First-principles data

[r2SCAN+rVV10] LiBiS2 (R-3m), (10-17) surface: surface energy per unit area = 0.5 J m-2
[DFT (r2SCAN)] (100)-oriented Ti₄As₃ surface (I-43d, no. 220): surface energy per unit area = 1.3 J m-2
[r2SCAN+rVV10] (0001)-oriented SnCaSe₂ surface (R-3m, no. 166) (remark: may be polar): surface energy per unit area = 1.7 J m-2
[DFT (r2SCAN)] (10-11)-oriented Bi₃Ca₅O surface (P6₃/mcm, no. 193): surface energy per unit area = 0.5 J m-2
[DFT (r2SCAN)] (011)-oriented ZnNdRbSe₃ surface (Cmcm, no. 63): surface energy per unit area = 0.4 J m-2
[r2SCAN+rVV10] (100)-oriented ordered Hg₀.₂₅Zn₀.₇₅Te surface (P-43m, no. 215): surface energy per unit area = 0.5 J m-2
[DFT (r2SCAN)] (10-16)-oriented GaHfCu₂ surface (P6₃/mmc, no. 194): surface energy per unit area = 2.1 J m-2
[DFT (r2SCAN)] (210)-oriented SnRhCuS₄ surface (P4₁22, no. 91): surface energy per unit area = 0.8 J m-2